Compound & Case & Functional & Remark & Result \\
\hline
zinc- and hafnium-codoped wurtzite AlN, with 8.33% and 8.33% of cation sites occupied, respectively & (0001) thin film under +3% biaxial strain, one quasirandom Al40Zn4Hf4N48 supercell, monodomain state & r2SCAN+rVV10 & not checked against measurements & e33 2.53 C/m2; e31 -0.48 C/m2; e15 -0.11 C/m2; substrate-clamped piezoelectric coefficient (e31,f) -1.68 C/m2 \\
polar orthorhombic (Pca21) ZrO2 with Tm on 12.5% of the cation sites and compensating vacancies on 3.12% of the O sites & stress-free, one quasi-random Zr28Tm4O62 cell, single domain, axis 1 the long one and 3 along the polarization as counted from fluorite & r2SCAN+rVV10 & not checked against measurements; functionals disagree widely & e33 -0.48 C/m2 \\
B-substituted wurtzite GaN (4.17% cation-site substitution) & (0001) thin film under -1% biaxial strain, one quasirandom Ga46B2N48 supercell, monodomain state & r2SCAN & not checked against measurements & e33 0.55 C/m2; e31 -0.49 C/m2; e15 -0.31 C/m2; substrate-clamped piezoelectric coefficient (e31,f) -0.62 C/m2 \\
wurtzite ZnO with Li on 8.33% of the cation sites and In on 8.33% of the cation sites & stress-free, one quasi-random Zn40Li4In4O48 cell, single domain & PBEsol & not checked against measurements; the gap is narrow, which makes responses unsure & e33 1.19 C/m2; e31 -0.71 C/m2; e15 -0.50 C/m2; substrate-clamped piezoelectric coefficient (e31,f) -1.37 C/m2 \\
Y-substituted wurtzite Al0.75Sc0.25N (2.08% cation-site substitution) & zero stress, single Al35Sc12YN48 SQS, monodomain state & LDA & not checked against measurements & e33 2.48 C/m2; e31 -0.78 C/m2; e15 -0.32 C/m2; substrate-clamped piezoelectric coefficient (e31,f) -2.25 C/m2 \\
magnesium- and tungsten-codoped wurtzite GaN, with 25% and 8.33% of cation sites occupied, respectively & zero stress, single Ga32Mg12W4N48 SQS, monodomain state & PBEsol & not checked against measurements & e33 1.01 C/m2; e31 -0.37 C/m2; e15 -0.26 C/m2; substrate-clamped piezoelectric coefficient (e31,f) -0.71 C/m2 \\
wurtzite Al0.75Sc0.25N with silicon substituted on 18.8% of cation sites and a compensating cation-vacancy concentration of 6.25% of cation sites & zero stress, single Al24Sc12Si9N48 SQS, monodomain state & HSE06 & not checked against measurements & e33 2.74 C/m2; e31 -0.66 C/m2; e15 -0.19 C/m2; substrate-clamped piezoelectric coefficient (e31,f) -2.18 C/m2 \\
In-substituted wurtzite AlN (33.3% cation-site substitution) & (0001) thin film under -1% biaxial strain, one quasirandom Al32In16N48 supercell, monodomain state & LDA & not checked against measurements & e33 1.19 C/m2; e31 -0.69 C/m2; e15 -0.48 C/m2; substrate-clamped piezoelectric coefficient (e31,f) -1.06 C/m2 \\
magnesium- and tantalum-codoped wurtzite AlN, with 33.3% and 16.7% of cation sites occupied, respectively & zero stress, single Al24Mg16Ta8N48 SQS, monodomain state & HSE06 & not checked against measurements; functionals disagree widely & e33 2.96 C/m2 \\
wurtzite-phase AlN in which 25% of the cations are replaced by magnesium and 25% by zirconium, with the substituents filling neighboring basal cation layers one by one & unstrained single-domain Al24Mg12Zr12N48 supercell & LDA & not checked against measurements & e33 1.71 C/m2; e31 -0.55 C/m2; e15 -0.48 C/m2; substrate-clamped piezoelectric coefficient (e31,f) -1.50 C/m2 \\
wurtzite Zn0.67Mg0.33O with uncompensated vacancies on 2.08% of the O sites & stress-free, one quasi-random Zn32Mg16O47 cell, single domain & HSE06 & not checked against measurements & e33 1.25 C/m2; e31 -0.55 C/m2; e15 -0.38 C/m2; substrate-clamped piezoelectric coefficient (e31,f) -1.17 C/m2 \\
wurtzite AlN with zirconium substituted on 12.5% of cation sites and a compensating cation-vacancy concentration of 4.17% of cation sites & zero stress, single Al40Zr6N48 SQS, monodomain state & LDA & not checked against measurements & e33 2.54 C/m2; e31 -0.62 C/m2; e15 -0.29 C/m2; substrate-clamped piezoelectric coefficient (e31,f) -1.77 C/m2 \\
wurtzite ZnO with Mg on 25% of the cation sites, with the dopants confined to every second basal plane & stress-free, Zn36Mg12O48 cell, single domain & PBEsol & not checked against measurements & e33 1.34 C/m2; e31 -0.62 C/m2; e15 -0.48 C/m2; substrate-clamped piezoelectric coefficient (e31,f) -1.33 C/m2 \\
polar orthorhombic (Pca21) Hf0.5Zr0.5O2 with La on 6.25% of the cation sites and compensating vacancies on 1.56% of the O sites & (111) film at 0% biaxial strain, one quasi-random Hf15Zr15La2O63 cell, single domain, axis 1 the long one and 3 along the polarization as counted from fluorite & PBEsol & not checked against measurements & e33 -1.40 C/m2; e31 -1.48 C/m2; e32 -1.59 C/m2; e15 -0.28 C/m2; e24 0.67 C/m2 \\
magnesium-doped wurtzite ZnO, 50% of cation sites, column-ordered along the c direction & unstrained single-domain Zn24Mg24O48 supercell & HSE06 & not checked against measurements & e33 1.38 C/m2; e31 -0.59 C/m2; e15 -0.42 C/m2; substrate-clamped piezoelectric coefficient (e31,f) -1.31 C/m2 \\
Lu-substituted polar orthorhombic ZrO2 with Lu on 6.25% of cation sites and 1.56% of the O sites vacant to compensate it & (111) film, +2% biaxial strain, Zr30Lu2O63 SQS cell, single domain, axis 1 = long axis, axis 3 ∥ P (fluorite reference) & r2SCAN & not checked against measurements & e33 -1.27 C/m2; e31 -2.61 C/m2; e32 -2.12 C/m2; e15 -0.37 C/m2; e24 0.78 C/m2 \\
polar orthorhombic (Pca21) HfO2 with Ce on 6.25% of the cation sites & (111) film at -3% biaxial strain, one quasi-random Hf30Ce2O64 cell, single domain, axis 1 the long one and 3 along the polarization as counted from fluorite & r2SCAN+rVV10 & not checked against measurements & e33 -2.13 C/m2; e31 -1.15 C/m2; e32 -1.65 C/m2; e15 -0.07 C/m2; e24 0.76 C/m2 \\
ZrO2 in the polar orthorhombic Pca2_1 structure doped with Si at 6.25% of cation sites and containing uncompensated O vacancies at 3.12% of O sites & 0 GPa, Zr30Si2O62 quasirandom supercell, single configuration, single domain, 1-axis on the long axis, 3-axis on the polarization vector as defined from cubic fluorite & PBEsol & not checked against measurements & e33 -1.26 C/m2; e31 -1.06 C/m2; e32 -1.09 C/m2; e15 -0.12 C/m2; e24 0.77 C/m2 \\
orthorhombic Pca2_1 HfO2 with La and Sc on 3.12% and 3.12% of the cation sites and compensating V_O on 1.56% of the O sites & 0 GPa, Hf30LaScO63 quasirandom supercell, single configuration, single domain, 1-axis on the long axis, 3-axis on the polarization vector as defined from cubic fluorite & LDA & not checked against measurements & e33 -1.51 C/m2; e31 -1.17 C/m2; e32 -1.49 C/m2; e15 -0.15 C/m2; e24 0.63 C/m2 \\
sodium- and gallium-codoped wurtzite ZnO, with 4.17% and 4.17% of cation sites occupied, respectively & zero stress, single Zn44Na2Ga2O48 SQS, monodomain state & r2SCAN & not checked against measurements & e33 1.24 C/m2; e31 -0.61 C/m2; e15 -0.48 C/m2; substrate-clamped piezoelectric coefficient (e31,f) -1.25 C/m2 \\
Sm-substituted polar orthorhombic Hf0.5Zr0.5O2 with Sm on 18.8% of cation sites and 4.69% of the O sites vacant to compensate it & 0 GPa, Hf13Zr13Sm6O61 quasirandom supercell, single configuration, single domain, 1-axis on the long axis, 3-axis on the polarization vector as defined from cubic fluorite & r2SCAN & not checked against measurements; the polar phase is strongly distorted; a more distorted form of the stress-free polar phase is lower & e33 -0.60 C/m2; e31 -0.04 C/m2; e32 -0.51 C/m2; e15 0.03 C/m2; e24 0.64 C/m2 \\
calcium- and tantalum-codoped wurtzite GaN, with 33.3% and 16.7% of cation sites occupied, respectively & zero stress, single Ga24Ca16Ta8N48 SQS, monodomain state & HSE06 & not checked against measurements; functionals disagree widely & e33 -0.15 C/m2 \\
Ca-substituted polar orthorhombic HfO2 with Ca on 3.12% of cation sites and 1.56% of the O sites vacant to compensate it & (111) film, -1% biaxial strain, Hf31CaO63 SQS cell, single domain, axis 1 = long axis, axis 3 ∥ P (fluorite reference) & r2SCAN & not checked against measurements & e33 -1.28 C/m2; e31 -1.37 C/m2; e32 -1.43 C/m2; e15 -0.20 C/m2; e24 0.59 C/m2 \\
polar orthorhombic (Pca21) ZrO2 with Al on 6.25% of the cation sites and W on 3.12% of the cation sites & 0 GPa, Zr29Al2WO64 quasirandom supercell, single configuration, single domain, 1-axis on the long axis, 3-axis on the polarization vector as defined from cubic fluorite & PBEsol & not checked against measurements & e33 -2.27 C/m2; e31 -2.65 C/m2; e32 -2.39 C/m2; e15 -0.40 C/m2; e24 0.90 C/m2 \\